Compound	Case	Method	Remark	Result
W(110) + (2×1)-O(3-fold hollow) at θ = 1/2	tricarbonyl(trimethylenemethane)ruthenium adsorbed on a full inhibitor layer of aniline (bound by aniline → C6H6N* + ½ H2; 3.5 per nm²), surface cell area 1.70 nm², p = 10 Pa	transition-state theory on rev-vdW-DF2//r2SCAN+rVV10	not checked against measurements; with estimated vibrations	lg θeq for molecular adsorption at 250 °C, with no reactions considered -10.9
bare TiN(100)	reaction [C6H5N]H* + LaCp3 → [C6H5N]La(C5H5)2* + CpH (LaCp3 = tris(cyclopentadienyl)lanthanum) at a full inhibitor layer of aniline (bound by aniline → C6H6N* + ½ H2; 4.5 per nm²), less one molecule per cell,, 1.78 nm² cell, gas at 10 Pa	transition-state theory on r2SCAN+rVV10	not checked against measurements; from a constrained structure, not a true saddle; with estimated vibrations	log10 A (s⁻¹), reaction from the adsorbed state, 250 °C 12.7; lg(k/s⁻¹) for the reaction starting from the adsorbed state, 250 °C -14.5
amorphous HfO2 with 6.7 OH per nm²	reaction O-H* + CoCp2 → O-Co(C5H5)* + CpH (CoCp2 = bis(cyclopentadienyl)cobalt), 1.19 nm² cell	optB88-vdW//r2SCAN+rVV10	not checked against measurements; its electronic state is in doubt; one patch of a glass that a learned potential made	reaction energy between isolated reactants and isolated products 0.38 eV; energy of desorption of the volatile product 0.97 eV
methylated amorphous SiO2 (a model of SiOCH), with 2.8 Si-CH3 and 1.4 OH per nm²	reaction O-[C3H9Si]* + Cu(hfac)2 → O-Cu(hfac)* + [C3H9Si]hfac (Cu(hfac)2 = bis(hexafluoroacetylacetonato)copper) at a full inhibitor layer of (dimethylamino)trimethylsilane (bound by SiMe3(NMe2) + H* → SiC3H9* + C2H7N; 0.7 per nm²), 1.45 nm² cell, gas at 10 Pa	transition-state theory on rev-vdW-DF2//r2SCAN+rVV10	not checked against measurements; an unconfirmed saddle; crowded by its periodic images; one patch of a glass that a learned potential made; the slab may have a lower form; with estimated vibrations	lg(k/s⁻¹) for the reaction starting from the adsorbed state, 250 °C -6.7